Relaxed structures from a DFT study of Y on Al's site next to Zn on Al's site in Al2O3 (R-3c)

They can include metastable forms, forms that only their symmetry keeps from distorting, and reference structures, such as a clean host or a free molecule. Many lattices were held, and may come from another functional. Learned potentials proposed many of the starting structures, and made any amorphous part.

A supercell with the defect (74 Al, 114 O, 1 Y and 1 Zn atoms, charge +1, net moment 2 μB), relaxed in HSE06:
190
Lattice="4.7596 10.9917 -4.3321 7.1393 -9.6178 -4.3321 -11.8989 -1.374 -4.3321" pbc="T T T"
Al 0.008 -0.028 -11.113
Al 0.019 -2.77 -10.622
Al -2.385 1.371 -10.612
Al 2.391 1.376 -10.588
O -3.134 -5.412 -9.758
O -0.923 -4.132 -9.755
O -3.11 -2.916 -9.807
O 1.655 -2.851 -9.756
O -0.678 -1.273 -9.783
O 4.046 -1.256 -9.758
O -3.218 -0.061 -9.803
O 1.481 -0.008 -9.759
O 6.222 0.003 -9.763
O -3.098 2.869 -9.757
O -3.107 5.386 -9.755
O -0.742 1.249 -9.706
O 4.039 1.263 -9.75
O 1.647 2.841 -9.736
O -0.924 4.11 -9.739
Al -2.319 -1.461 -9.043
Al -4.792 -5.527 -8.903
Al 0.001 -5.5 -8.895
Al 2.417 -1.389 -8.913
Al 7.135 -1.374 -8.917
Al 4.763 2.747 -8.898
Al -4.753 2.796 -8.929
Al 0.008 2.768 -8.879
Al -2.393 6.87 -8.909
Al -2.429 -4.226 -8.486
Al 0.125 0.014 -8.47
Al -4.768 -8.26 -8.421
Al 2.38 -4.121 -8.424
Al 4.771 0.006 -8.424
Al 9.508 0 -8.432
Al -2.385 4.147 -8.421
Al 2.389 4.103 -8.417
Al -4.754 8.255 -8.434
Y -4.7 -0.078 -8.064
O -1.511 -2.726 -7.788
O -1.624 0.059 -7.754
O -3.849 -9.627 -7.569
O -6.409 -8.37 -7.573
O -1.665 -8.357 -7.567
O -4.04 -6.791 -7.573
O 0.721 -6.759 -7.589
O -6.223 -5.51 -7.583
O -1.467 -5.511 -7.585
O 3.296 -5.48 -7.563
O -4.029 -4.312 -7.583
O 0.724 -4.23 -7.577
O 5.49 -4.233 -7.577
O -6.366 -2.616 -7.597
O 3.106 -2.634 -7.586
O 7.861 -2.642 -7.601
O -3.495 -1.745 -7.568
O 0.93 -1.374 -7.59
O 5.674 -1.392 -7.604
O 10.443 -1.372 -7.594
O -6.703 -0.099 -7.557
O 3.115 -0.115 -7.587
O 7.861 -0.118 -7.591
O 0.754 1.493 -7.581
O 5.492 1.488 -7.581
O 10.264 1.481 -7.602
O 3.312 2.747 -7.579
O 8.067 2.732 -7.58
O -6.215 2.753 -7.582
O -1.418 2.804 -7.562
O 0.748 4.013 -7.566
O 5.484 4.017 -7.589
O -4.043 4.111 -7.596
O -6.415 5.614 -7.585
O -1.65 5.622 -7.576
O 3.116 5.599 -7.58
O -3.827 6.9 -7.585
O -6.402 8.122 -7.603
O -1.641 8.151 -7.603
O -4.034 9.733 -7.577
O -3.896 1.758 -7.545
O 0.923 6.839 -7.53
Al 9.51 -2.75 -6.785
Al -7.147 -6.878 -6.738
Al -2.389 -6.883 -6.727
Al 2.367 -6.856 -6.726
Al -4.732 -2.874 -6.686
Al 4.755 -2.757 -6.742
Al 0.071 -2.749 -6.687
Al -7.207 1.424 -6.712
Al 2.401 1.378 -6.733
Al 7.131 1.364 -6.701
Al -2.347 1.535 -6.65
Al -4.753 5.543 -6.744
Al -0.005 5.488 -6.72
Al 4.764 5.496 -6.739
Al -2.38 9.621 -6.742
Al -4.763 -5.544 -6.251
Al -0.01 -5.501 -6.253
Al -7.191 -1.366 -6.264
Al 2.392 -1.367 -6.258
Al 7.115 -1.395 -6.289
Al -9.553 2.739 -6.26
Al -4.753 2.826 -6.252
Al 4.776 2.758 -6.255
Al -2.369 6.875 -6.261
Al 7.145 6.872 -6.264
Al 2.378 -9.607 -6.25
Al 4.751 -5.501 -6.246
Al 0.038 2.771 -6.245
Al 2.372 6.862 -6.242
Zn -2.414 -1.395 -5.867
O -5.438 -1.431 -5.537
O 6.365 0.065 -5.464
O -3.198 0.284 -5.46
O -5.69 1.387 -5.462
O 4.03 -9.732 -5.429
O 1.646 -8.13 -5.413
O 6.402 -8.143 -5.422
O -0.925 -6.875 -5.415
O 3.83 -6.873 -5.407
O -3.112 -5.647 -5.403
O 1.642 -5.609 -5.417
O 6.397 -5.626 -5.407
O -5.523 -4.045 -5.419
O -0.739 -3.998 -5.429
O 4.035 -4.015 -5.413
O 1.492 -2.761 -5.413
O 6.214 -2.765 -5.42
O -8.062 -2.744 -5.42
O -10.256 -1.487 -5.408
O -0.593 -1.483 -5.434
O 4.027 -1.502 -5.422
O -7.894 0.12 -5.375
O 1.659 0.119 -5.423
O -10.458 1.363 -5.408
O -0.919 1.385 -5.427
O 3.826 1.378 -5.429
O -7.892 2.645 -5.409
O 1.659 2.638 -5.405
O -3.1 2.724 -5.368
O 6.427 2.684 -5.445
O -0.719 4.242 -5.402
O 4.033 4.237 -5.41
O -5.498 4.26 -5.404
O -3.303 5.524 -5.405
O 1.463 5.489 -5.397
O 6.21 5.516 -5.423
O -0.73 6.758 -5.418
O 4.027 6.761 -5.42
O 1.648 8.36 -5.424
O 6.413 8.354 -5.423
O 3.831 9.618 -5.43
O -3.388 -2.924 -5.329
Al 4.754 -8.25 -4.579
Al 2.393 -4.137 -4.571
Al -9.535 -0.003 -4.562
Al -4.794 0.031 -4.556
Al 0.023 0.018 -4.566
Al 4.712 -0.014 -4.605
Al 2.382 4.122 -4.567
Al 4.759 8.247 -4.593
Al -2.372 -4.185 -4.538
Al -2.37 4.171 -4.548
Al 2.378 -6.883 -4.082
Al -4.744 -2.793 -4.051
Al 0.012 -2.752 -4.071
Al 4.767 -2.749 -4.092
Al -7.168 1.374 -4.083
Al -2.405 1.414 -4.058
Al 2.38 1.372 -4.083
Al 0.003 5.494 -4.089
Al 4.759 5.499 -4.096
O 3.105 -5.393 -3.25
O 0.925 -4.122 -3.253
O -1.654 -2.859 -3.264
O -4.026 -1.255 -3.288
O 3.241 -0.055 -3.268
O -6.219 0.003 -3.265
O -1.479 -0.004 -3.291
O 0.718 1.26 -3.252
O 3.117 -2.869 -3.247
O 0.715 -1.264 -3.236
O -4.051 1.276 -3.235
O -1.653 2.867 -3.232
O 3.065 2.877 -3.237
O 0.907 4.122 -3.239
O 3.108 5.385 -3.249
Al -2.381 -1.376 -2.409
Al 2.361 -1.395 -2.41
Al -0.009 2.744 -2.4
Al 0 -0.003 -1.925
